Simulation summary

PBEsol gives a (001)-oriented B11 TiCu surface (11.7 Å film) a mean distance to the nearest neighbour of 2.559 Å, a distance between the film's outermost nuclei of 9.853 Å and a shortest distance between two atoms of 2.524 Å.
PBEsol predicts that the (11-20) surface of HfSiC2 in P63mc (6.7 Å film) has a mean distance to the nearest neighbour of 1.902 Å, a distance between the film's outermost nuclei of 5.359 Å and a shortest distance between two atoms of 1.800 Å.
PBE gives a (10-10)-oriented film of MgIn5 (about 10 Å thick ({11-20} on the underlying hexagonal axes), with Cd for the outermost In) a mean distance to the nearest neighbour of 3.076 Å, a height between the outermost atoms of 7.764 Å and a distance from a replaced site to the nearest atom of the rest of the film of 3.009 Å.
PBEsol gives the (001) surface of Hf3C2N in Immm (4.9 Å film) a mean distance to the nearest neighbour of 2.241 Å, a distance between the film's outermost nuclei of 3.183 Å and a shortest distance between two atoms of 2.211 Å.